{"compound": "rhombohedral PbB2GeO6", "space_group": "R-3", "system": "under biaxial strain of -3% in the (0001) plane", "method": "HSE06@PBE", "computed band gap [eV]": 5.36}
{"compound": "BiSb3Te6", "system": "sheet", "method": "HSE06", "computed band gap [eV]": 1.09}